With r2SCAN, we obtain for CaInGa3 (space group Pmn21) a unscreened plasma energy of free electrons of 3.74 eV, a least unscreened plasma energy over polarisations of 3.25 eV, a lowest plasmon of 12.74 eV, a plasmonic quality −ε1/ε2 at 633 nm of 0.21, a sunlight absorbed by an opaque piece of 34 % and a daylight through a 10 nm film of 12 %. With r2SCAN, we obtain for α-LiPrW$_{2}$O$_{8}$ a formation energy of -2.72 eV per atom. With r²SCAN+rVV10, we obtain for C$_{8}$H$_{7}$BF$_{4}$O$_{2}$Si (space group P-1) an electrons per atom (filled shells, C 2p) of 2.8, a band centre from the valence band top (filled shells, C 2p) of -4.56 eV, an electrons per atom (filled shells, O 2p) of 4.9, a band centre from the valence band top (filled shells, O 2p) of -4.27 eV, an electrons per atom (filled shells, F 2p) of 5.2 and a band centre from the valence band top (filled shells, F 2p) of -6.09 eV. Calculations on RbCoTiTe$_{3}$ (space group P2$_{1}$/m) with r²SCAN+rVV10 yield an electrons per atom (filled shells, Te 5s) of 1.8, a band centre from the valence band top (filled shells, Te 5s) of -11.40 eV, an electrons per atom (filled shells, Te 5p) of 4.7 and a band centre from the valence band top (filled shells, Te 5p) of -3.00 eV.